amorphous In-Ga oxide (In:Ga = 1:1), In atom (bonded to 6 O; 3.45 Å from the defect) at interstitial H (charge +1; as a hydroxyl; nearest metals In at 2.6 Å, Ga at 2.8 Å, In at 2.8 Å, Ga at 3.0 Å and Ga at 3.0 Å) by r2SCAN (remark: not checked against measurements; a learned potential made the glass; without the cell's charged background, about 0.2 eV higher per unit of positive charge; with the core hole its sign may differ) → initial-state chemical shift of the In 1s binding energy from its mean in the defect-free film -0.27 eV, In 1s binding energy shift in the initial-state approximation, relative to the same atom without the defect 0.15 eV
amorphous mixed oxide of indium, gallium and zinc in the atomic proportions 10:1:1, In atom (bonded to 5 O; 3.38 Å from the defect) at interstitial H (charge -1; as H on metal; nearest metals In at 1.8 Å, In at 2.7 Å, In at 2.7 Å, In at 3.1 Å and In at 3.1 Å) by r2SCAN (remark: not checked against measurements; a learned potential made the glass; usually not the lowest form at this charge; without the cell's charged background, about 0.2 eV higher per unit of positive charge; with the core hole its sign may differ) → initial-state chemical shift of the In 1s binding energy from its mean in the defect-free film 0.25 eV, In 1s binding energy shift in the initial-state approximation, relative to the same atom without the defect -0.03 eV
amorphous In-Ga-Zn oxide (In:Ga:Zn = 4:2:3), In atom (neighbours O at 2.06, 2.09, 2.09 and 2.13 Å; nearest metal Zn at 3.20 Å; 2.48 Å from the defect) at an O vacancy (charge +2; the missing O was bonded to 1 In, 1 Ga and 1 Zn; nearest metals Zn at 2.1 Å, Ga at 2.4 Å, In at 2.5 Å, In at 3.0 Å and Zn at 3.0 Å) by r2SCAN (remark: not checked against measurements; a learned potential made the glass; without the cell's charged background, about 0.2 eV higher per unit of positive charge; with the core hole its sign may differ) → initial-state chemical shift of the In 1s binding energy from its mean in the defect-free film 0.66 eV, In 1s binding energy shift in the initial-state approximation, relative to the same atom without the defect 0.44 eV
amorphous In-Ga-Zn oxide (In:Ga:Zn = 1:2:1), In atom (bonded to 5 O and 1 H; to 6 O without the defect; 2.00 Å from the defect) at an O vacancy holding two H (charge 0; as two H on metals; the missing O was bonded to 3 In; nearest metals In at 2.1 Å, In at 2.1 Å, In at 2.1 Å, Ga at 3.2 Å and Zn at 3.7 Å) by r2SCAN (remark: not checked against measurements; a learned potential made the glass; with the core hole its sign may differ) → initial-state chemical shift of the In 1s binding energy from its mean in the defect-free film -0.12 eV, In 1s binding energy shift in the initial-state approximation, relative to the same atom without the defect 0.83 eV
amorphous InGaZnO4 of low density (5.53 g/cm³), In atom (bonded to 6 O; 3.98 Å from the defect) at interstitial H (charge -1; as H on metal; nearest metals Zn at 1.6 Å, Zn at 1.7 Å, Zn at 2.9 Å, Zn at 3.1 Å and In at 3.3 Å) by r2SCAN (remark: not checked against measurements; a learned potential made the glass; usually not the lowest form at this charge; without the cell's charged background, about 0.2 eV higher per unit of positive charge; with the core hole its sign may differ) → initial-state chemical shift of the In 1s binding energy from its mean in the defect-free film 0.35 eV, In 1s binding energy shift in the initial-state approximation, relative to the same atom without the defect -0.12 eV
amorphous indium zinc oxide with an atomic In:Zn ratio of 5:1, In atom (bonded to 6 O; to 5 O without the defect; 2.64 Å from the defect) at interstitial H (charge -1; as a hydroxyl; nearest metals Zn at 2.5 Å, In at 2.6 Å, In at 2.8 Å, In at 2.9 Å and In at 2.9 Å) by r2SCAN (remark: not checked against measurements; a learned potential made the glass; it may ionize in a larger cell; metals trap two of the electrons, and in HSE06 such forms are almost never as stable as charge +1; includes a lasting rearrangement of the glass; without the cell's charged background, about 0.2 eV higher per unit of positive charge; with the core hole its sign may differ) → initial-state chemical shift of the In 1s binding energy from its mean in the defect-free film -0.20 eV, In 1s binding energy shift in the initial-state approximation, relative to the same atom without the defect -0.36 eV
amorphous indium zinc oxide with an atomic In:Zn ratio of 1:1, In atom (bonded to 5 O; to 6 O without the defect; 2.75 Å from the defect) at interstitial H (charge -1; as a hydroxyl; nearest metals Zn at 2.7 Å, In at 2.7 Å, In at 2.8 Å, Zn at 2.8 Å and In at 3.0 Å) by r2SCAN (remark: not checked against measurements; a learned potential made the glass; it may ionize in a larger cell; metals trap two of the electrons, and in HSE06 such forms are almost never as stable as charge +1; includes a lasting rearrangement of the glass; without the cell's charged background, about 0.2 eV higher per unit of positive charge; with the core hole its sign may differ) → initial-state chemical shift of the In 1s binding energy from its mean in the defect-free film 0.64 eV, In 1s binding energy shift in the initial-state approximation, relative to the same atom without the defect 0.56 eV
amorphous indium zinc oxide with an atomic In:Zn ratio of 2:1, In atom (bonded to 6 O; to 5 O without the defect; 2.10 Å from the defect) at an O vacancy (charge +2; the missing O was bonded to 3 In and 1 Zn; nearest metals Zn at 1.9 Å, In at 2.1 Å, In at 2.4 Å, In at 2.9 Å and In at 3.3 Å) by r2SCAN (remark: not checked against measurements; a learned potential made the glass; includes a lasting rearrangement of the glass; without the cell's charged background, about 0.2 eV higher per unit of positive charge; with the core hole its sign may differ) → initial-state chemical shift of the In 1s binding energy from its mean in the defect-free film 0.12 eV, In 1s binding energy shift in the initial-state approximation, relative to the same atom without the defect 0.20 eV
amorphous mixed oxide of indium, gallium and zinc in the atomic proportions 4:1:1, In atom (bonded to 5 O; 3.71 Å from the defect) at interstitial H (charge -1; as a hydroxyl; nearest metals Zn at 2.2 Å, In at 2.4 Å, In at 2.6 Å, Ga at 2.7 Å and Zn at 3.2 Å) by r2SCAN (remark: not checked against measurements; a learned potential made the glass; the structure isn't a minimum in HSE06; metals trap two of the electrons, and in HSE06 such forms are almost never as stable as charge +1; includes a lasting rearrangement of the glass; without the cell's charged background, about 0.2 eV higher per unit of positive charge; with the core hole its sign may differ) → initial-state chemical shift of the In 1s binding energy from its mean in the defect-free film 0.10 eV, In 1s binding energy shift in the initial-state approximation, relative to the same atom without the defect 0.14 eV
amorphous In-Zn oxide (In:Zn = 1:2), In atom (bonded to 5 O; to 6 O without the defect; 2.35 Å from the defect) at an O vacancy (charge +2; the missing O was bonded to 3 In and 1 Zn; nearest metals In at 2.3 Å, Zn at 2.5 Å, In at 2.7 Å, In at 3.2 Å and In at 3.3 Å) by r2SCAN (remark: not checked against measurements; a learned potential made the glass; without the cell's charged background, about 0.2 eV higher per unit of positive charge; with the core hole its sign may differ) → initial-state chemical shift of the In 1s binding energy from its mean in the defect-free film 0.15 eV, In 1s binding energy shift in the initial-state approximation, relative to the same atom without the defect 0.45 eV
amorphous mixed oxide of indium, gallium and zinc in the atomic proportions 1:1:2, In atom (bonded to 6 O; 2.24 Å from the defect) at an O vacancy (charge +2; the missing O was bonded to 3 In and 1 Zn; nearest metals In at 2.1 Å, In at 2.2 Å, Zn at 2.4 Å, In at 2.8 Å and Zn at 3.5 Å) by r2SCAN (remark: not checked against measurements; a learned potential made the glass; includes a lasting rearrangement of the glass; without the cell's charged background, about 0.2 eV higher per unit of positive charge; with the core hole its sign may differ) → initial-state chemical shift of the In 1s binding energy from its mean in the defect-free film -0.17 eV, In 1s binding energy shift in the initial-state approximation, relative to the same atom without the defect -0.40 eV
amorphous In2O3, In atom (bonded to 5 O; 3.16 Å from the defect) at an O vacancy (charge +2; the missing O was bonded to 3 In; nearest metals In at 2.5 Å, In at 2.9 Å, In at 3.2 Å, In at 3.6 Å and In at 3.8 Å) by r2SCAN (remark: not checked against measurements; a learned potential made the glass; includes a lasting rearrangement of the glass; without the cell's charged background, about 0.2 eV higher per unit of positive charge; with the core hole its sign may differ) → initial-state chemical shift of the In 1s binding energy from its mean in the defect-free film -0.15 eV, In 1s binding energy shift in the initial-state approximation, relative to the same atom without the defect -0.18 eV
amorphous mixed oxide of indium, gallium and zinc in the atomic proportions 5:1:6, In atom (with a share of the trapped electrons; neighbours O at 2.08, 2.24 and 2.26 Å; nearest metal In at 2.93 Å; 1.35 Å from the defect) at an O vacancy (charge 0; the missing O was bonded to 3 In; nearest metals In at 1.3 Å, In at 2.2 Å, In at 3.0 Å, Zn at 3.3 Å and In at 3.3 Å) by r2SCAN (remark: not checked against measurements; a learned potential made the glass; includes a lasting rearrangement of the glass; with the core hole its sign may differ) → initial-state chemical shift of the In 1s binding energy from its mean in the defect-free film 0.35 eV, In 1s binding energy shift in the initial-state approximation, relative to the same atom without the defect 0.40 eV
amorphous In-Ga-Zn oxide (In:Ga:Zn = 2:2:1), In atom (bonded to 5 O; 3.44 Å from the defect) at interstitial H (charge -1; as H on metal; nearest metals In at 1.9 Å, In at 1.9 Å, Zn at 3.0 Å, Ga at 3.3 Å and In at 3.4 Å) by r2SCAN (remark: not checked against measurements; a learned potential made the glass; usually not the lowest form at this charge; without the cell's charged background, about 0.2 eV higher per unit of positive charge; with the core hole its sign may differ) → initial-state chemical shift of the In 1s binding energy from its mean in the defect-free film -0.41 eV, In 1s binding energy shift in the initial-state approximation, relative to the same atom without the defect -0.06 eV
amorphous indium zinc oxide with an atomic In:Zn ratio of 1:5, In atom (bonded to 4 O; to 5 O without the defect; 2.13 Å from the defect) at an O vacancy (charge +2; the missing O was bonded to 3 In; nearest metals In at 2.1 Å, In at 2.3 Å, In at 2.9 Å, Zn at 2.9 Å and Zn at 3.1 Å) by r2SCAN (remark: not checked against measurements; a learned potential made the glass; includes a lasting rearrangement of the glass; without the cell's charged background, about 0.2 eV higher per unit of positive charge; with the core hole its sign may differ) → initial-state chemical shift of the In 1s binding energy from its mean in the defect-free film 0.04 eV, In 1s binding energy shift in the initial-state approximation, relative to the same atom without the defect -0.09 eV
amorphous mixed oxide of indium, gallium and zinc in the atomic proportions 2:1:2, In atom (bonded to 5 O and 1 H; to 5 O without the defect; 2.11 Å from the defect) at an O vacancy holding one H (charge -1; as H on metal; the missing O was bonded to 3 In and 1 Ga; nearest metals Ga at 1.6 Å, In at 2.2 Å, In at 2.4 Å, In at 2.5 Å and Ga at 3.4 Å) by r2SCAN (remark: not checked against measurements; a learned potential made the glass; it may ionize in a larger cell; metals trap two of the electrons, and in HSE06 such forms are almost never as stable as charge +1; includes a lasting rearrangement of the glass; without the cell's charged background, about 0.2 eV higher per unit of positive charge; with the core hole its sign may differ) → initial-state chemical shift of the In 1s binding energy from its mean in the defect-free film -0.28 eV, In 1s binding energy shift in the initial-state approximation, relative to the same atom without the defect -0.28 eV
amorphous mixed oxide of indium, gallium and zinc in the atomic proportions 5:1:3, In atom (bonded to 5 O; 3.58 Å from the defect) at interstitial H (charge -1; as H on metal; nearest metals In at 2.0 Å, In at 2.0 Å, Zn at 2.4 Å, Zn at 2.8 Å and In at 3.6 Å) by r2SCAN (remark: not checked against measurements; a learned potential made the glass; usually not the lowest form at this charge; without the cell's charged background, about 0.2 eV higher per unit of positive charge; with the core hole its sign may differ) → initial-state chemical shift of the In 1s binding energy from its mean in the defect-free film 0.12 eV, In 1s binding energy shift in the initial-state approximation, relative to the same atom without the defect 0.02 eV
amorphous indium gallium oxide with an atomic In:Ga ratio of 3:1, In atom (bonded to 4 O; to 5 O without the defect; 2.59 Å from the defect) at an O vacancy (charge +2; the missing O was bonded to 2 In and 1 Ga; nearest metals In at 2.5 Å, In at 2.6 Å, Ga at 2.9 Å, Ga at 3.1 Å and In at 3.5 Å) by r2SCAN (remark: not checked against measurements; a learned potential made the glass; without the cell's charged background, about 0.2 eV higher per unit of positive charge; with the core hole its sign may differ) → initial-state chemical shift of the In 1s binding energy from its mean in the defect-free film 0.24 eV, In 1s binding energy shift in the initial-state approximation, relative to the same atom without the defect 0.11 eV
amorphous indium zinc oxide with an atomic In:Zn ratio of 1:3, In atom (bonded to 5 O; 3.92 Å from the defect) at interstitial H (charge -1; as H on metal; nearest metals Zn at 1.6 Å, Zn at 1.7 Å, In at 2.7 Å, Zn at 2.7 Å and In at 2.8 Å) by r2SCAN (remark: not checked against measurements; a learned potential made the glass; usually not the lowest form at this charge; without the cell's charged background, about 0.2 eV higher per unit of positive charge; with the core hole its sign may differ) → initial-state chemical shift of the In 1s binding energy from its mean in the defect-free film -0.03 eV, In 1s binding energy shift in the initial-state approximation, relative to the same atom without the defect -0.22 eV
amorphous mixed oxide of indium, gallium and zinc in the atomic proportions 2:1:1, In atom (bonded to 5 O; to 6 O without the defect; 2.46 Å from the defect) at an O vacancy holding one H (charge -1; as H on metal; the missing O was bonded to 2 In and 2 Zn; nearest metals Zn at 1.5 Å, Zn at 2.1 Å, In at 2.5 Å, In at 2.5 Å and In at 2.9 Å) by r2SCAN (remark: not checked against measurements; a learned potential made the glass; it may ionize in a larger cell; metals trap two of the electrons, and in HSE06 such forms are almost never as stable as charge +1; includes a lasting rearrangement of the glass; without the cell's charged background, about 0.2 eV higher per unit of positive charge; with the core hole its sign may differ) → initial-state chemical shift of the In 1s binding energy from its mean in the defect-free film 0.19 eV, In 1s binding energy shift in the initial-state approximation, relative to the same atom without the defect 0.27 eV
amorphous indium gallium oxide with an atomic In:Ga ratio of 1:5, In atom (bonded to 6 O; 3.74 Å from the defect) at interstitial H (charge +1; as a hydroxyl; nearest metals Ga at 2.3 Å, Ga at 2.4 Å, Ga at 2.5 Å, Ga at 2.8 Å and Ga at 3.4 Å) by r2SCAN (remark: not checked against measurements; a learned potential made the glass; includes a lasting rearrangement of the glass; without the cell's charged background, about 0.2 eV higher per unit of positive charge; with the core hole its sign may differ) → initial-state chemical shift of the In 1s binding energy from its mean in the defect-free film -0.27 eV, In 1s binding energy shift in the initial-state approximation, relative to the same atom without the defect 0.04 eV
amorphous mixed oxide of indium, gallium and zinc in the atomic proportions 3:1:1, In atom (with a share of the trapped electrons; neighbours O at 2.10, 2.16, 2.27 and 2.47 Å; nearest metal Zn at 2.61 Å; 3.24 Å from the defect) at interstitial H (charge -1; as a hydroxyl; nearest metals In at 2.7 Å, In at 2.8 Å, In at 2.9 Å, In at 3.0 Å and Zn at 3.1 Å) by r2SCAN (remark: not checked against measurements; a learned potential made the glass; metals trap two of the electrons, and in HSE06 such forms are almost never as stable as charge +1; includes a lasting rearrangement of the glass; without the cell's charged background, about 0.2 eV higher per unit of positive charge; with the core hole its sign may differ) → initial-state chemical shift of the In 1s binding energy from its mean in the defect-free film 0.15 eV, In 1s binding energy shift in the initial-state approximation, relative to the same atom without the defect -0.14 eV
amorphous In-Ga-Zn oxide (In:Ga:Zn = 1:3:2), In atom (neighbours O at 2.18, 2.24 and 2.29 Å; H at 1.86 Å; nearest metal Zn at 2.68 Å; 1.86 Å from the defect) at an O vacancy holding one H (charge -1; as H on metal; the missing O was bonded to 2 In, 1 Ga and 1 Zn; nearest metals In at 2.0 Å, In at 2.2 Å, Ga at 2.2 Å, Zn at 2.3 Å and Ga at 3.5 Å) by r2SCAN (remark: not checked against measurements; a learned potential made the glass; metals trap two of the electrons, and in HSE06 such forms are almost never as stable as charge +1; without the cell's charged background, about 0.2 eV higher per unit of positive charge; with the core hole its sign may differ) → initial-state chemical shift of the In 1s binding energy from its mean in the defect-free film 0.77 eV, In 1s binding energy shift in the initial-state approximation, relative to the same atom without the defect 0.52 eV
amorphous mixed oxide of indium, gallium and zinc in the atomic proportions 1:1:4, In atom (bonded to 5 O; to 6 O without the defect; 2.39 Å from the defect) at an O vacancy holding one H (charge +1; as H on metal; the missing O was bonded to 1 In and 3 Zn; nearest metals Zn at 1.9 Å, Zn at 1.9 Å, Zn at 1.9 Å, In at 2.4 Å and Zn at 3.4 Å) by r2SCAN (remark: not checked against measurements; a learned potential made the glass; without the cell's charged background, about 0.2 eV higher per unit of positive charge; with the core hole its sign may differ) → initial-state chemical shift of the In 1s binding energy from its mean in the defect-free film 0.41 eV, In 1s binding energy shift in the initial-state approximation, relative to the same atom without the defect 0.60 eV